Relaxed structures from a DFT study of Ti on Ag's site at the 1/2⟨110⟩ edge dislocation in Ag (Fm-3m)

They can include metastable forms and reference structures, such as a clean host or a free molecule. Learned potentials proposed many of the starting structures, and made any amorphous part.

The defect in the dipole's cell (Ag743Ti), relaxed in PBEsol with the first 502 atoms held:
744
Lattice="44.7243 0 0 0.0742 28.0606 2.4825 0 0 9.93" pbc="T T T"
Ag 2.851 1.278 0.74
Ag 17.828 1.309 0.727
Ag 5.831 1.37 0.713
Ag 8.823 1.406 0.7
Ag 11.834 1.407 0.698
Ag 14.84 1.382 0.706
Ag 21.371 8.113 0.733
Ag 41.619 1.02 0.801
Ag 23.794 1.052 0.793
Ag 44.594 1.149 0.772
Ag 20.813 1.187 0.76
Ag 2.205 8.219 0.763
Ag 18.615 8.267 0.823
Ag 4.942 8.344 0.886
Ag 15.89 8.344 0.969
Ag 7.666 8.354 1.034
Ag 10.408 8.318 1.119
Ag 13.159 8.323 1.093
Ag 7.291 3.689 1.427
Ag 10.323 3.689 1.405
Ag 13.361 3.683 1.412
Ag 16.388 3.652 1.448
Ag 22.384 3.413 1.539
Ag 1.283 3.509 1.516
Ag 19.396 3.549 1.497
Ag 4.277 3.631 1.471
Ag 39.812 10.262 1.542
Ag 28.304 3.215 1.581
Ag 31.247 3.175 1.585
Ag 34.188 3.17 1.587
Ag 37.128 3.201 1.586
Ag 25.353 3.294 1.567
Ag 40.073 3.27 1.574
Ag 43.03 3.377 1.551
Ag 25.702 10.288 1.553
Ag 22.903 10.407 1.585
Ag 42.62 10.367 1.566
Ag 0.684 10.513 1.605
Ag 20.121 10.562 1.635
Ag 3.462 10.659 1.667
Ag 6.243 10.733 1.748
Ag 17.342 10.686 1.708
Ag 0.55 17.631 1.697
Ag 3.353 17.748 1.724
Ag 20.268 17.665 1.696
Ag 6.171 17.817 1.743
Ag 14.646 17.824 1.748
Ag 17.464 17.769 1.726
Ag 9.02 10.729 1.817
Ag 11.79 10.718 1.832
Ag 14.562 10.723 1.789
Ag 8.997 17.844 1.758
Ag 11.822 17.844 1.761
Ag 8.808 5.973 2.09
Ag 11.844 5.965 2.076
Ag 14.892 5.957 2.115
Ag 17.975 5.896 2.209
Ag 5.738 5.956 2.161
Ag 41.464 5.625 2.344
Ag 23.972 5.651 2.331
Ag 44.409 5.737 2.311
Ag 21.005 5.773 2.288
Ag 2.676 5.865 2.253
Ag 29.819 5.511 2.363
Ag 32.726 5.492 2.366
Ag 35.631 5.503 2.367
Ag 38.542 5.545 2.361
Ag 26.904 5.562 2.354
Ag 43.964 12.809 2.443
Ag 7.437 27.154 2.445
Ag 10.408 27.176 2.444
Ag 13.383 27.163 2.445
Ag 21.567 12.853 2.458
Ag 2.026 12.96 2.481
Ag 18.78 12.996 2.5
Ag 4.818 13.067 2.527
Ag 43.249 26.849 2.509
Ag 22.306 26.885 2.501
Ag 1.503 26.981 2.479
Ag 19.326 27.015 2.471
Ag 4.472 27.089 2.455
Ag 16.354 27.112 2.452
Ag 7.614 13.105 2.576
Ag 10.404 13.104 2.605
Ag 13.193 13.098 2.594
Ag 15.985 13.076 2.55
Ag 1.839 20.052 2.575
Ag 4.688 20.14 2.578
Ag 18.983 20.08 2.573
Ag 7.549 20.188 2.581
Ag 10.413 20.203 2.584
Ag 13.275 20.193 2.583
Ag 16.134 20.155 2.579
Ag 1.36 1.215 3.238
Ag 4.34 1.331 3.207
Ag 19.32 1.252 3.226
Ag 7.325 1.394 3.187
Ag 10.328 1.41 3.181
Ag 13.339 1.399 3.183
Ag 16.335 1.353 3.197
Ag 31.307 7.837 3.17
Ag 34.17 7.833 3.171
Ag 25.595 7.933 3.179
Ag 28.447 7.867 3.174
Ag 37.033 7.854 3.174
Ag 39.893 7.911 3.177
Ag 22.768 8.042 3.195
Ag 42.737 8.008 3.181
Ag 0.821 8.142 3.21
Ag 25.282 0.993 3.289
Ag 40.134 0.966 3.295
Ag 22.304 1.118 3.26
Ag 43.105 1.082 3.269
Ag 19.987 8.192 3.252
Ag 3.578 8.291 3.299
Ag 0.601 15.26 3.319
Ag 20.211 15.298 3.324
Ag 17.251 8.322 3.375
Ag 6.304 8.363 3.445
Ag 3.395 15.386 3.351
Ag 17.415 15.407 3.36
Ag 6.198 15.457 3.383
Ag 9.004 15.478 3.409
Ag 11.808 15.476 3.415
Ag 14.612 15.46 3.395
Ag 0.195 22.325 3.434
Ag 3.134 22.431 3.405
Ag 20.63 22.358 3.43
Ag 6.052 22.502 3.391
Ag 8.961 22.537 3.387
Ag 11.866 22.54 3.388
Ag 14.774 22.515 3.392
Ag 17.692 22.455 3.404
Ag 14.527 8.338 3.522
Ag 9.034 8.334 3.572
Ag 11.785 8.315 3.603
Ag 5.781 3.67 3.93
Ag 8.806 3.692 3.894
Ag 11.843 3.686 3.887
Ag 14.876 3.675 3.91
Ag 23.871 3.349 4.037
Ag 41.549 3.32 4.047
Ag 44.516 3.442 4.017
Ag 20.892 3.481 4.002
Ag 2.778 3.575 3.977
Ag 17.894 3.609 3.955
Ag 24.3 10.341 4.05
Ag 41.218 10.309 4.035
Ag 26.83 3.249 4.058
Ag 29.776 3.19 4.066
Ag 32.718 3.168 4.068
Ag 35.658 3.181 4.069
Ag 38.599 3.23 4.064
Ag 44.016 10.436 4.065
Ag 21.511 10.482 4.09
Ag 2.073 10.59 4.115
Ag 18.733 10.634 4.151
Ag 4.852 10.708 4.189
Ag 15.952 10.715 4.233
Ag 1.949 17.695 4.195
Ag 18.868 17.723 4.195
Ag 4.76 17.789 4.216
Ag 7.584 17.835 4.234
Ag 10.41 17.846 4.244
Ag 13.234 17.837 4.239
Ag 16.056 17.802 4.22
Ag 22.225 24.591 4.223
Ag 43.327 24.556 4.23
Ag 1.575 24.684 4.197
Ag 19.252 24.716 4.192
Ag 4.529 24.784 4.176
Ag 7.472 24.844 4.168
Ag 16.298 24.805 4.175
Ag 10.412 24.866 4.168
Ag 13.353 24.854 4.169
Ag 7.633 10.738 4.27
Ag 10.406 10.721 4.314
Ag 13.175 10.72 4.3
Ag 16.433 5.937 4.64
Ag 7.278 5.972 4.6
Ag 10.327 5.968 4.559
Ag 13.363 5.963 4.571
Ag 19.499 5.839 4.736
Ag 4.199 5.92 4.693
Ag 28.363 5.532 4.842
Ag 31.273 5.498 4.847
Ag 34.178 5.494 4.849
Ag 37.086 5.52 4.848
Ag 25.441 5.602 4.827
Ag 40.001 5.581 4.837
Ag 22.495 5.708 4.795
Ag 42.932 5.678 4.812
Ag 1.173 5.801 4.769
Ag 42.57 12.736 4.909
Ag 22.96 12.776 4.922
Ag 0.633 12.886 4.944
Ag 2.988 27.04 4.948
Ag 5.954 27.127 4.931
Ag 14.869 27.143 4.93
Ag 17.839 27.069 4.942
Ag 8.922 27.17 4.926
Ag 11.896 27.174 4.927
Ag 20.174 12.93 4.96
Ag 3.421 13.022 4.986
Ag 17.383 13.045 5.007
Ag 6.216 13.094 5.035
Ag 20.397 20.026 5.048
Ag 44.739 26.916 4.976
Ag 20.815 26.952 4.968
Ag 9.01 13.107 5.078
Ag 11.798 13.101 5.087
Ag 14.588 13.092 5.058
Ag 0.425 19.994 5.052
Ag 3.261 20.101 5.06
Ag 17.561 20.123 5.059
Ag 6.118 20.168 5.062
Ag 8.981 20.199 5.065
Ag 11.844 20.201 5.067
Ag 14.705 20.178 5.064
Ag 44.594 1.149 5.736
Ag 20.813 1.187 5.725
Ag 2.851 1.278 5.705
Ag 17.828 1.309 5.692
Ag 5.831 1.37 5.678
Ag 8.823 1.406 5.665
Ag 11.834 1.407 5.663
Ag 14.84 1.382 5.671
Ag 29.877 7.848 5.654
Ag 32.739 7.832 5.652
Ag 35.602 7.84 5.655
Ag 27.019 7.895 5.659
Ag 38.464 7.878 5.658
Ag 24.177 7.982 5.667
Ag 41.318 7.954 5.66
Ag 21.371 8.113 5.698
Ag 44.147 8.07 5.673
Ag 2.206 8.219 5.728
Ag 41.619 1.02 5.766
Ag 23.794 1.052 5.758
Ag 18.615 8.267 5.788
Ag 21.605 15.224 5.789
Ag 43.932 15.184 5.784
Ag 1.997 15.329 5.818
Ag 4.796 15.429 5.849
Ag 18.814 15.36 5.824
Ag 4.942 8.344 5.851
Ag 15.89 8.344 5.934
Ag 16.013 15.44 5.86
Ag 7.601 15.472 5.88
Ag 10.407 15.479 5.898
Ag 13.21 15.471 5.89
Ag 1.668 22.382 5.9
Ag 19.157 22.411 5.897
Ag 4.594 22.471 5.879
Ag 7.507 22.523 5.871
Ag 10.414 22.542 5.87
Ag 13.32 22.531 5.872
Ag 16.231 22.489 5.879
Ag 7.666 8.354 5.999
Ag 10.408 8.318 6.084
Ag 13.159 8.323 6.058
Ag 4.277 3.631 6.436
Ag 7.291 3.689 6.392
Ag 10.324 3.689 6.37
Ag 13.361 3.683 6.378
Ag 16.388 3.652 6.413
Ag 28.304 3.215 6.546
Ag 25.353 3.294 6.532
Ag 40.073 3.27 6.54
Ag 22.384 3.413 6.504
Ag 43.03 3.377 6.516
Ag 1.283 3.509 6.481
Ag 19.396 3.549 6.462
Ag 25.702 10.289 6.518
Ag 39.812 10.262 6.507
Ag 42.62 10.367 6.531
Ag 31.247 3.175 6.55
Ag 34.188 3.17 6.552
Ag 37.128 3.201 6.55
Ag 22.903 10.407 6.55
Ag 0.684 10.512 6.57
Ag 20.121 10.562 6.6
Ag 3.462 10.659 6.632
Ag 8.942 24.859 6.65
Ag 6.243 10.733 6.713
Ag 17.343 10.687 6.673
Ag 0.55 17.631 6.662
Ag 3.353 17.748 6.689
Ag 20.268 17.665 6.661
Ag 6.171 17.817 6.708
Ag 8.997 17.844 6.723
Ag 11.822 17.844 6.725
Ag 14.646 17.824 6.713
Ag 17.464 17.769 6.691
Ag 0.092 24.622 6.695
Ag 3.054 24.738 6.667
Ag 20.736 24.657 6.689
Ag 6.001 24.819 6.653
Ag 14.825 24.834 6.654
Ag 17.773 24.765 6.664
Ag 11.883 24.864 6.651
Ag 9.02 10.73 6.781
Ag 11.79 10.718 6.797
Ag 14.563 10.723 6.754
Ag 11.843 5.965 7.041
Ag 5.738 5.956 7.126
Ag 8.807 5.973 7.055
Ag 14.893 5.957 7.08
Ag 2.676 5.865 7.218
Ag 17.974 5.896 7.174
Ag 29.819 5.511 7.328
Ag 32.726 5.492 7.331
Ag 35.631 5.503 7.332
Ag 38.542 5.546 7.326
Ag 26.904 5.562 7.319
Ag 41.464 5.625 7.309
Ag 23.972 5.651 7.296
Ag 44.409 5.737 7.276
Ag 21.005 5.773 7.252
Ag 43.964 12.809 7.408
Ag 21.567 12.853 7.423
Ag 2.026 12.96 7.446
Ag 1.503 26.981 7.444
Ag 19.326 27.015 7.436
Ag 4.472 27.089 7.42
Ag 16.354 27.112 7.416
Ag 7.437 27.154 7.41
Ag 10.408 27.176 7.409
Ag 13.383 27.163 7.411
Ag 18.78 12.996 7.465
Ag 4.818 13.067 7.492
Ag 7.614 13.105 7.541
Ag 15.985 13.076 7.515
Ag 1.839 20.052 7.54
Ag 4.688 20.14 7.543
Ag 18.983 20.08 7.538
Ag 7.549 20.188 7.546
Ag 10.413 20.203 7.549
Ag 13.275 20.193 7.548
Ag 16.134 20.155 7.544
Ag 43.249 26.849 7.474
Ag 22.306 26.885 7.466
Ag 10.404 13.104 7.57
Ag 13.192 13.098 7.559
Ag 10.327 1.41 8.146
Ag 13.339 1.398 8.148
Ag 31.307 7.837 8.135
Ag 34.17 7.833 8.136
Ag 25.595 7.933 8.144
Ag 28.447 7.867 8.139
Ag 37.033 7.854 8.139
Ag 39.893 7.911 8.141
Ag 42.737 8.008 8.146
Ag 22.304 1.118 8.225
Ag 43.105 1.082 8.234
Ag 1.36 1.215 8.203
Ag 4.34 1.331 8.172
Ag 19.32 1.252 8.191
Ag 7.325 1.394 8.152
Ag 16.335 1.353 8.162
Ag 22.768 8.043 8.16
Ag 0.821 8.142 8.175
Ag 19.987 8.192 8.217
Ag 25.282 0.993 8.254
Ag 40.134 0.966 8.26
Ag 3.578 8.291 8.264
Ag 17.251 8.322 8.34
Ag 0.601 15.26 8.284
Ag 20.211 15.298 8.289
Ag 3.395 15.386 8.316
Ag 17.414 15.407 8.325
Ag 6.198 15.457 8.348
Ag 6.304 8.363 8.41
Ag 9.004 15.478 8.374
Ag 11.808 15.476 8.38
Ag 14.612 15.46 8.36
Ag 0.196 22.325 8.399
Ag 3.134 22.43 8.37
Ag 20.63 22.358 8.395
Ag 6.052 22.502 8.356
Ag 8.961 22.537 8.352
Ag 11.866 22.54 8.353
Ag 14.774 22.515 8.357
Ag 17.692 22.455 8.369
Ag 9.034 8.333 8.537
Ag 14.527 8.338 8.487
Ag 11.785 8.315 8.568
Ag 2.778 3.575 8.942
Ag 17.894 3.609 8.92
Ag 5.782 3.67 8.895
Ag 8.805 3.692 8.86
Ag 11.843 3.686 8.852
Ag 14.877 3.675 8.874
Ag 26.83 3.249 9.023
Ag 29.776 3.19 9.031
Ag 32.718 3.168 9.033
Ag 35.658 3.181 9.034
Ag 38.599 3.23 9.029
Ag 23.871 3.349 9.002
Ag 41.55 3.319 9.012
Ag 44.516 3.442 8.982
Ag 20.893 3.481 8.967
Ag 24.3 10.341 9.015
Ag 41.218 10.309 9
Ag 44.016 10.436 9.03
Ag 21.51 10.483 9.055
Ag 2.073 10.59 9.08
Ag 18.732 10.634 9.116
Ag 4.529 24.783 9.141
Ag 7.472 24.844 9.133
Ag 16.298 24.805 9.14
Ag 10.413 24.866 9.133
Ag 13.353 24.854 9.134
Ag 4.852 10.708 9.154
Ag 7.633 10.737 9.235
Ag 15.952 10.715 9.198
Ag 1.949 17.695 9.159
Ag 18.868 17.723 9.159
Ag 4.761 17.789 9.18
Ag 7.584 17.835 9.198
Ag 10.41 17.847 9.208
Ag 13.234 17.837 9.203
Ag 16.056 17.802 9.184
Ag 22.225 24.591 9.188
Ag 43.327 24.556 9.195
Ag 1.575 24.684 9.162
Ag 19.252 24.716 9.157
Ag 10.405 10.721 9.279
Ag 13.175 10.721 9.265
Ag 10.328 5.968 9.524
Ag 13.363 5.963 9.535
Ag 16.434 5.937 9.606
Ag 7.278 5.973 9.566
Ag 1.173 5.801 9.734
Ag 19.5 5.839 9.701
Ag 4.199 5.92 9.658
Ag 28.363 5.532 9.807
Ag 31.273 5.498 9.812
Ag 34.178 5.494 9.814
Ag 37.086 5.52 9.813
Ag 25.441 5.602 9.792
Ag 40.001 5.581 9.802
Ag 22.495 5.708 9.76
Ag 42.932 5.678 9.777
Ag 42.57 12.736 9.874
Ag 22.961 12.776 9.887
Ag 0.633 12.886 9.909
Ag 20.174 12.93 9.925
Ag 44.739 26.916 9.94
Ag 2.988 27.04 9.912
Ag 20.815 26.952 9.932
Ag 5.954 27.127 9.895
Ag 14.869 27.143 9.894
Ag 17.839 27.069 9.906
Ag 8.921 27.17 9.89
Ag 11.896 27.174 9.892
Ag 3.421 13.022 9.951
Ag 17.383 13.045 9.972
Ag 6.216 13.094 10
Ag 9.01 13.106 10.043
Ag 14.588 13.092 10.023
Ag 0.425 19.994 10.016
Ag 20.397 20.026 10.012
Ag 3.261 20.101 10.024
Ag 17.561 20.123 10.023
Ag 6.118 20.168 10.026
Ag 8.981 20.199 10.029
Ag 11.844 20.201 10.031
Ag 14.705 20.178 10.028
Ag 11.798 13.101 10.052
Ag 29.877 7.848 10.619
Ag 32.739 7.832 10.617
Ag 35.602 7.84 10.62
Ag 27.019 7.895 10.624
Ag 38.464 7.878 10.623
Ag 24.177 7.982 10.632
Ag 41.318 7.954 10.625
Ag 44.147 8.07 10.638
Ag 43.932 15.184 10.748
Ag 21.605 15.224 10.753
Ag 1.997 15.329 10.782
Ag 4.796 15.429 10.813
Ag 16.014 15.439 10.824
Ag 18.814 15.36 10.788
Ag 7.601 15.472 10.844
Ag 4.595 22.471 10.843
Ag 7.507 22.523 10.835
Ag 10.414 22.542 10.834
Ag 13.32 22.531 10.836
Ag 16.231 22.489 10.843
Ag 10.406 15.479 10.862
Ag 13.21 15.471 10.854
Ag 1.668 22.382 10.864
Ag 19.158 22.411 10.861
Ag 3.054 24.739 11.631
Ag 6.002 24.819 11.617
Ag 14.825 24.834 11.618
Ag 17.773 24.765 11.628
Ag 8.943 24.859 11.614
Ag 11.883 24.864 11.615
Ag 0.092 24.622 11.659
Ag 20.736 24.657 11.653
Ag 26.767 0.945 0.817
Ag 29.74 0.88 0.826
Ag 32.713 0.858 0.828
Ag 35.685 0.87 0.829
Ag 38.653 0.924 0.821
Ag 28.518 10.221 1.529
Ag 31.34 10.194 1.512
Ag 34.165 10.19 1.511
Ag 36.99 10.206 1.525
Ag 39.71 17.345 1.585
Ag 25.835 17.373 1.586
Ag 23.055 17.515 1.652
Ag 42.489 17.478 1.652
Ag 30.037 19.704 2.201
Ti 32.773 19.713 2.167
Ag 35.511 19.692 2.2
Ag 32.761 12.559 2.337
Ag 35.565 12.56 2.348
Ag 27.289 19.697 2.344
Ag 38.258 19.674 2.343
Ag 27.155 12.61 2.386
Ag 29.959 12.571 2.352
Ag 38.372 12.588 2.378
Ag 24.356 12.706 2.421
Ag 41.174 12.672 2.41
Ag 24.564 19.806 2.483
Ag 40.984 19.773 2.484
Ag 40.268 26.725 2.54
Ag 25.292 26.753 2.535
Ag 43.75 19.925 2.554
Ag 21.797 19.96 2.551
Ag 31.277 26.629 2.572
Ag 34.289 26.624 2.573
Ag 37.287 26.649 2.567
Ag 28.276 26.666 2.564
Ag 31.375 14.938 3.152
Ag 34.161 14.933 3.15
Ag 36.953 14.934 3.185
Ag 25.788 15.013 3.244
Ag 28.583 14.951 3.189
Ag 39.75 14.984 3.239
Ag 28.252 0.907 3.306
Ag 31.226 0.866 3.308
Ag 34.199 0.86 3.309
Ag 37.171 0.892 3.309
Ag 22.999 15.145 3.286
Ag 42.539 15.106 3.281
Ag 23.612 22.232 3.483
Ag 41.938 22.198 3.487
Ag 26.663 22.116 3.569
Ag 38.888 22.091 3.571
Ag 29.742 22.072 3.65
Ag 32.778 22.056 3.681
Ag 35.811 22.059 3.651
Ag 30.002 17.316 3.947
Ag 32.772 17.331 3.905
Ag 35.542 17.305 3.946
Ag 27.108 10.248 4.022
Ag 29.929 10.205 4.002
Ag 32.752 10.19 3.992
Ag 35.577 10.195 3.999
Ag 38.403 10.228 4.015
Ag 27.224 17.332 4.027
Ag 38.321 17.309 4.024
Ag 24.441 17.436 4.104
Ag 41.103 17.403 4.103
Ag 21.662 17.593 4.159
Ag 43.881 17.557 4.16
Ag 37.322 24.348 4.318
Ag 28.237 24.366 4.316
Ag 31.261 24.352 4.35
Ag 40.336 24.426 4.272
Ag 25.22 24.456 4.267
Ag 34.299 24.346 4.351
Ag 31.403 19.722 4.639
Ag 34.145 19.716 4.638
Ag 28.662 19.693 4.744
Ag 36.886 19.676 4.743
Ag 28.556 12.584 4.85
Ag 31.36 12.563 4.824
Ag 34.163 12.558 4.822
Ag 36.969 12.568 4.844
Ag 39.773 12.624 4.877
Ag 25.755 12.651 4.886
Ag 25.94 19.738 4.904
Ag 39.608 19.71 4.904
Ag 23.193 19.885 5.006
Ag 42.355 19.85 5.009
Ag 26.783 26.701 5.033
Ag 38.779 26.678 5.037
Ag 23.798 26.816 5
Ag 41.759 26.783 5.007
Ag 29.773 26.644 5.053
Ag 32.783 26.623 5.056
Ag 35.792 26.633 5.055
Ag 29.98 14.94 5.648
Ag 32.768 14.932 5.629
Ag 35.556 14.93 5.645
Ag 27.186 14.974 5.699
Ag 38.35 14.952 5.694
Ag 41.146 15.039 5.743
Ag 24.392 15.073 5.749
Ag 26.768 0.944 5.781
Ag 29.738 0.882 5.792
Ag 32.713 0.859 5.795
Ag 35.686 0.872 5.794
Ag 38.652 0.923 5.786
Ag 22.113 22.297 5.933
Ag 43.437 22.262 5.938
Ag 40.424 22.137 6.006
Ag 25.126 22.167 6.002
Ag 28.206 22.085 6.1
Ag 37.347 22.066 6.102
Ag 31.264 22.069 6.162
Ag 34.292 22.062 6.161
Ag 31.389 17.316 6.405
Ag 34.155 17.311 6.404
Ag 28.517 10.22 6.494
Ag 31.34 10.193 6.476
Ag 34.165 10.188 6.475
Ag 36.991 10.206 6.489
Ag 28.615 17.315 6.467
Ag 36.929 17.299 6.465
Ag 39.712 17.345 6.548
Ag 25.832 17.373 6.549
Ag 23.054 17.515 6.618
Ag 42.49 17.479 6.618
Ag 23.721 24.521 6.726
Ag 41.833 24.488 6.732
Ag 32.781 24.344 6.837
Ag 35.812 24.34 6.82
Ag 26.724 24.403 6.776
Ag 29.748 24.352 6.818
Ag 38.834 24.379 6.78
Ag 32.774 19.717 7.117
Ag 30.023 19.701 7.171
Ag 35.525 19.69 7.171
Ag 27.155 12.612 7.35
Ag 29.958 12.569 7.316
Ag 32.761 12.553 7.303
Ag 35.565 12.558 7.312
Ag 38.371 12.59 7.342
Ag 27.303 19.698 7.311
Ag 38.245 19.676 7.31
Ag 24.356 12.706 7.387
Ag 41.173 12.672 7.375
Ag 24.571 19.806 7.444
Ag 40.977 19.774 7.446
Ag 43.745 19.926 7.52
Ag 21.802 19.961 7.516
Ag 31.278 26.634 7.537
Ag 34.288 26.628 7.538
Ag 37.285 26.648 7.529
Ag 28.279 26.665 7.526
Ag 40.269 26.726 7.506
Ag 25.291 26.754 7.5
Ag 31.375 14.935 8.115
Ag 34.161 14.93 8.114
Ag 28.583 14.949 8.156
Ag 36.953 14.932 8.152
Ag 25.788 15.013 8.207
Ag 39.749 14.985 8.201
Ag 42.54 15.107 8.247
Ag 28.253 0.905 8.271
Ag 31.226 0.865 8.274
Ag 34.2 0.86 8.276
Ag 37.169 0.89 8.275
Ag 22.998 15.145 8.252
Ag 23.61 22.231 8.444
Ag 41.941 22.197 8.449
Ag 26.659 22.117 8.533
Ag 38.893 22.092 8.536
Ag 29.742 22.071 8.623
Ag 32.778 22.062 8.649
Ag 35.812 22.058 8.624
Ag 30.001 17.309 8.913
Ag 32.772 17.316 8.881
Ag 35.543 17.298 8.911
Ag 27.107 10.247 8.986
Ag 29.929 10.204 8.966
Ag 32.752 10.187 8.958
Ag 35.577 10.194 8.964
Ag 38.404 10.227 8.978
Ag 27.222 17.33 8.989
Ag 38.322 17.308 8.987
Ag 24.442 17.437 9.07
Ag 41.102 17.404 9.069
Ag 21.663 17.594 9.124
Ag 43.881 17.557 9.125
Ag 40.336 24.426 9.239
Ag 25.22 24.455 9.234
Ag 34.299 24.345 9.311
Ag 37.325 24.349 9.283
Ag 28.234 24.367 9.28
Ag 31.262 24.351 9.31
Ag 31.403 19.71 9.629
Ag 34.144 19.704 9.628
Ag 28.663 19.688 9.723
Ag 36.885 19.671 9.722
Ag 28.554 12.578 9.814
Ag 31.36 12.562 9.788
Ag 34.163 12.557 9.786
Ag 36.971 12.562 9.808
Ag 39.773 12.624 9.842
Ag 25.755 12.652 9.851
Ag 25.94 19.738 9.863
Ag 39.607 19.71 9.863
Ag 23.195 19.886 9.972
Ag 42.352 19.851 9.975
Ag 29.776 26.643 10.016
Ag 32.783 26.623 10.023
Ag 35.79 26.632 10.018
Ag 26.784 26.702 9.997
Ag 38.778 26.679 10.002
Ag 23.798 26.816 9.966
Ag 41.759 26.783 9.972
Ag 29.978 14.933 10.613
Ag 32.768 14.934 10.594
Ag 35.558 14.922 10.61
Ag 38.351 14.949 10.66
Ag 27.186 14.972 10.664
Ag 41.144 15.039 10.708
Ag 24.393 15.073 10.713
Ag 22.113 22.297 10.899
Ag 43.438 22.262 10.904
Ag 40.43 22.135 10.971
Ag 25.122 22.166 10.968
Ag 28.203 22.085 11.062
Ag 31.287 22.058 11.133
Ag 34.267 22.051 11.131
Ag 37.35 22.066 11.064
Ag 28.616 17.313 11.429
Ag 31.392 17.329 11.372
Ag 34.152 17.323 11.371
Ag 36.928 17.296 11.427
Ag 26.725 24.401 11.74
Ag 38.832 24.377 11.744
Ag 23.72 24.521 11.691
Ag 41.834 24.487 11.698
Ag 32.78 24.347 11.802
Ag 35.814 24.342 11.779
Ag 29.745 24.354 11.778
